Simulation summary

When a surface Co atom (bonded to H and 9 Co; level with the adsorbate-free surface's top heavy atom; one of 3 alike) beside the adsorbed product of the step SiHMe3 → SiMe3* + H* on adsorbate-free Co(0001) (areal coverage of 1.19 per square nanometer) is calculated with PBEsol ΔSCF on r2SCAN+rVV10 geometries (remark: its lab check passed, but had no case like this; its calibration, in a metal, may not carry over; the product may have lower forms; about the mean of a spin-split line), the Co 2p3/2 BE (vs. E_F, one-point calibration to experiment) is 778.22 eV.